crystal & symmetry & case & method & remark & result \\
\hline
Cd3Hg2S4Se & R3m & (11-20) surface, 6.4 Å film & PBEsol+D3 & - & IP 5.59 eV \\
cubic BiNb6Sb & Pm-3 & In_Sb center, substitution level 1/4 & GGA-PBEsol & - & substitution energy E_sub 1.37 eV \\
rhombohedral MgN2Ru & R3m & - & SevenNet-l3i5 (machine-learned potential) & - & average volume per atom 12.7 A^3/atom \\
trigonal C2Cs2Pd(11-20) slab & P-3m1 & d_slab = 5.7 Å & HSE06@PBE & - & calculated Eg (direct) 1.906 eV \\
tetragonal Br3CsPb(100) slab & I4/mcm & d_slab = 16.2 Å & PBE+D3 & doubtful: it includes the strain energy of another functional's geometry & surface energy γ 0.24 J m⁻² \\
monoclinic O2Zr(010) slab & P2_1/c & d_slab = 7.9 Å & RPBE & - & IP 3.33 eV \\
As2Se3 & C2/m & sheet, 3 layers & HSE03 & - & conduction band minimum below the vacuum level 4.41 eV \\
monoclinic Al2CoNi & P2_1 & - & GGA-PBE & - & DOS within ~0.2 eV of EF 0.800 states/eV per atom \\